With HSEsol, we obtain for a neutral Ag-on-Bi antisite (site 2 of 2) in PtAgBi2O6 (R3) (30-atom cell) (remark: doubtful: the average over energy may be far from the value at the Fermi level itself, and can even change the other way) a density of states within about 0.4 eV of the Fermi energy of 0.114 states/eV per atom.